Calculated properties

Compound  Space group  Case  Theory  Remark  Result
B-phase vanadium dioxide  -  (001) surface plane, 6.2 Å thick  GGA-PBE  -  mean nearest-neighbor separation 1.822 Å; height difference between the highest and lowest nuclei in the film 4.248 Å; closest atom–atom distance 1.751 Å
ordered Sn0.5Ge0.25Si0.25O2  Pmmm  -  HSE  -  calculated bandgap energy 3.0 eV
YBi2SbS6  Cm  -  PBE+D3(BJ)  -  calculated lowest direct bandgap 1.137 eV
ordered AlP0.2As0.6Sb0.2  R3m  -  PET-MAD-S 1.6 (machine-learned potential)  -  compression modulus 65 GPa
ScNbP2Br2  Pm  two-dimensional (2D) nanosheet, layer count 1  PBE+D3(BJ)  doubtful  EA 4.7 eV
HfZrN2  P-6m2  (11-20) surface, 7.9 Å film  revPBE  doubtful: it includes the strain energy of another functional's geometry  surface energy γ 2.5 J m⁻²
Li4AgCuSb2  R3m  (11-20) surface, 4.6 Å film  r2SCAN+D4  -  surface energy γ 0.6 J m⁻²
Pb3GeSi3C5  P3m1  neutral antisite Ge on the Pb sublattice (Ge_Pb) (site 2 of 3), supercell size: 36 atoms, reference: pure elements  PET-OMat-S (machine-learned potential)  -  E_f -2.3 eV
BaAl4  I4/mmm  neutral Al vacancy (V_Al) (4-fold site), +1.5% biaxial strain in the (001) plane, 25-atom supercell  DFT-LDA  -  DOS near E_F (about ±0.4 eV) 0.333 states/eV per atom
RhWO2S2  Cmmm  (010) surface plane, 8.0 Å thick  GGA-PBE  -  calculated bandgap energy 0.0 eV
ordered Hf0.5Zr0.5  P-6m2  neutral Zr vacancy (V_Zr), 36-atom supercell  GGA-PBEsol  -  average outward displacement of the defect's nearest neighbors -0.025 Å; largest displacement of a host atom 0.046 Å
TlIn  R-3m  (10-10) surface, 5.0 Å film  GGA-PBE  doubtful  DOS near E_F (about ±0.2 eV) 0.620 states/eV per atom
ordered Hf0.5Ti0.5GeSi  F222  (110) surface plane, 8.6 Å thick  PET-OMat-S (machine-learned potential)  -  surface energy γ 1.7 J m⁻²
InAl2As3  I-4m2  (100) surface plane, 4.1 Å thick  DFT-LDA  -  EA 4.0 eV
PdNiSi  P-62m  (10-10) surface plane, 5.3 Å thick  GGA-PBE  -  WF 4.7 eV
silicon (Si)  -  Ga at a substitutional site (Ga_Si), sublattice concentration 1/32  GGA-PBE  -  substitution energy E_sub 0.7 eV
tetrataenite (NiFe)  -  (110) surface plane, 3.5 Å thick  r²SCAN  -  WF 4.6 eV
gallium nitride (GaN)  -  (10-10)-oriented film, thickness ≈ 14 Å, B substituted for the outermost Ga  HSE06@PBE  -  EA 3.5 eV
LaLuZr2O7  Imma  -  r2SCAN+rVV10  -  volume per atom 13 Å^3/atom
ordered CdTe0.5Se0.25S0.25  P-42m  -  GGA-PBEsol  -  heat of formation -0.5 eV atom⁻¹
SnGeP4O14  P1  Si substituting for P (site 3 of 4), 25% Si  GGA-PBEsol  -  calculated largest energy gap near the Fermi level 3.760 eV; calculated energy separation between the highest filled and lowest empty states 0.000 eV
Hf2Ti2CN3  R-3m  (11-20) surface, 4.7 Å film  r²SCAN  -  DOS near E_F (about ±0.2 eV) 0.489 states/eV per atom
AgPt3Au2  C2  Li on the Pt site (Li_Pt) (site 2 of 3), 16.7% Li doping  GGA-PBEsol  -  DOS near E_F (about ±0.4 eV) 0.635 states/eV per atom
GaAlNAs  P3m1  neutral Al-on-Ga antisite (4-fold site), 32-atom cell, from the pure elements  r²SCAN  -  E_f -1.6 eV
GeSiN2O  P21  B substituting for Si, 1 in 6  r²SCAN  -  net magnetic moment of the simulation cell (spin only) 1 μ_B; maximum spin magnetic moment on a single atom 0.287 μ_B
CsKBr2  R-3m  (11-20) surface, 9.9 Å film  SCAN  -  EA 1.3 eV
ScGe2SbS5  P3m1  sheet, 1 layer  r2SCAN+rVV10  -  cleavage energy E_cl 0.4 J m⁻²
MoWSe4  -  Cr substituting for W in a sheet, 25% Cr  GGA-PBE  doubtful  IP 5.1 eV
HfTi2Ni3Sn3  Imm2  -  SevenNet-0 (machine-learned potential)  -  heat of formation -0.6 eV atom⁻¹
NaLaAg2Zn2  Cm  (010) surface plane, 9.3 Å thick  GGA-PBE  doubtful: it includes the strain energy of another functional's geometry  surface energy γ 1.0 J m⁻²
IrCuAl2  P4/mmm  -  GGA-PBEsol  without LO-TO splitting  top zone-centre optical mode 398 cm-1
anti-CdI2-type dititanium oxide  P-3m1  (11-20) surface plane, 5.9 Å thick  GGA-PBEsol  -  WF 3.2 eV